Crystal	System	Method	Remark	Result
initially clean amorphous Al2O3 with 9.9 O atoms per nm² replaced by S	reaction O(surface) + 1/2 S2(g) → S(surface) + 1/2 O2(g), 1.11 nm² cell	rev-vdW-DF2//r²SCAN+rVV10	not checked against measurements; a rebuilt layer, which a real surface needn't reach; one patch of a glass that a learned potential made; the slab may be too thin	average reaction energy from zero to this coverage 2.30 eV
initially bare Nb(110), after adsorbing 4.3 F per nm²	reaction 1/2 F2(g) → F(surface), 0.92 nm² cell	r²SCAN+rVV10	this method missed its lab check	average reaction energy from zero to this coverage -5.14 eV; mean reaction energy between 3.3 nm⁻² and this coverage -5.13 eV